Calculated properties

CH3C(C)CH2* + O* → CH3C(C)CH* + OH* on Mo(110) / rev-vdW-DF2 (remark: this method missed its lab check) / E_act vs. separately adsorbed reactants: 1.25 eV
the reaction CH3C(CH)C(CH2)(CH3)O* + O* → CH3C(C)C(CH2)(CH3)O* + OH* on Ru(0001) / RPBE//rev-vdW-DF2 / E_act vs. separately adsorbed reactants: 1.34 eV